Simulation summary

optB88-vdW//rev-vdW-DF2 run on reaction acac* → CH3C(CH)O* + CH3CO* on Al/Rh-terminated RhAl(110), acac: acetylacetonate (remark: the same calculation in rev-vdW-DF2 missed its lab check) finished: activation barrier from the adsorbed reactant = 0.62 eV